DFT results

Au_6 supported on β-Si3N4 (10-10) with 4.5 NH2 per nm² and 4.5 NH per nm², lowest form found, unreacted with the surface by rev-vdW-DF2 (remark: the same calculation in r2SCAN+rVV10 missed its lab check) -> E_f/atom, referenced to the bulk metal 0.86 eV, binding energy per atom relative to free atoms (positive = bound) 2.51 eV, dissociation energy into adsorbed 4-atom and 2-atom clusters 0.20 eV, dissociation energy into adsorbed 3-atom and 3-atom clusters 1.51 eV
a 2-atom Zn cluster on a free monolayer of MoS2, with one top S in 16 missing, lowest form found, unreacted with the surface by PBEsol (remark: the same calculation in r2SCAN+rVV10 missed its lab check; the flat form isn't level) -> E_f/atom, referenced to the bulk metal 0.62 eV, binding energy per atom relative to free atoms (positive = bound) 0.97 eV